A two-dimensional structure of As2Sb2STe5 was studied in r2SCAN+D3(BJ) (remark: doubtful), where its VBM depth below vacuum equals 5.3 eV. Within LAK, a two-dimensional structure of ZrSe2 is found to have a VBM depth below vacuum of 6.2 eV. A two-dimensional structure of Al6TeSe3S2 (lattice fixed to that of Ga6TeSe3S2) was studied in DFT-PBEsol (remark: doubtful), where its VBM depth below vacuum equals 5.9 eV. A two-dimensional structure of InS (both in-plane lattice constants changed by +1%) was studied in DFT (LDA), where its VBM depth below vacuum equals 5.9 eV. Within optB86b-vdW, a sheet of Sn3PbO4 (+0.8% uniaxial strain in its plane, at right angles to a shortest lattice vector) (remark: doubtful) is found to have a VBM depth below vacuum of 5.6 eV. A two-dimensional structure of Sb2Se2Te was studied in DFT (LDA) (remark: doubtful), where its VBM depth below vacuum equals 5.5 eV. Within HSE06@PBE, a two-dimensional structure of Ga2SeS (both in-plane lattice constants changed by +2%) is found to have a VBM depth below vacuum of 6.4 eV. A two-dimensional structure of GeSb2Se2Te2 (uniaxial strain of +1.5% parallel to the shortest primitive vector, no Poisson relaxation) was studied in HSE06@PBE (remark: doubtful), where its VBM depth below vacuum equals 6.2 eV. Within r2SCAN+rVV10, a two-dimensional structure of TlI (both in-plane lattice constants changed by +3%) is found to have a VBM depth below vacuum of 5.7 eV. Within AM05, a sheet of Hf2Pt2Se3S5 (+3% biaxial strain in its plane) is found to have a VBM depth below vacuum of 5.9 eV. A two-dimensional structure of VS2 (lattice fixed to that of WS2) was studied in DFT-PBE, where its VBM depth below vacuum equals 5.9 eV. Within HSE03, a two-dimensional structure of YSnSbTe4 (remark: doubtful) is found to have a VBM depth below vacuum of 6.1 eV. A two-dimensional structure of MoWSe4 (both in-plane lattice constants changed by +1%) was studied in rSCAN, where its VBM depth below vacuum equals 5.6 eV. A two-dimensional structure of In2SeS was studied in SCAN (remark: doubtful), where its VBM depth below vacuum equals 6.5 eV. A sheet of PtSSe was studied in hybrid DFT (HSE06) (remark: doubtful), where its VBM depth below vacuum equals 6.2 eV. Within r2SCAN+rVV10, a two-dimensional structure of Ge2SSe (remark: doubtful: it relaxed to a cell whose proportions differ from the given one's by over 8%) is found to have a VBM depth below vacuum of 5.2 eV. A two-dimensional structure of SbVC2 was studied in LDA+U (remark: doubtful), where its VBM depth below vacuum equals 6.3 eV. A two-dimensional structure of Ga3Se2S was studied in PBE0@PBE (remark: doubtful), where its VBM depth below vacuum equals 6.7 eV. Within DFT-PBEsol, a two-dimensional structure of GaInS2 (lattice fixed to that of InGaSe2) (remark: doubtful) is found to have a VBM depth below vacuum of 6.0 eV. Within DFT (r2SCAN), a sheet of ZrSeS is found to have a VBM depth below vacuum of 6.3 eV. Within revPBE, a sheet of BSb is found to have a VBM depth below vacuum of 4.3 eV. A two-dimensional structure of WS2 (both in-plane lattice constants changed by -1%) was studied in hybrid DFT (HSE06), where its VBM depth below vacuum equals 6.2 eV. A two-dimensional structure of SnO was studied in hybrid DFT (HSE06), where its VBM depth below vacuum equals 5.9 eV. Within DFT-PBE, a two-dimensional structure of Sb2Se3 is found to have a VBM depth below vacuum of 5.5 eV.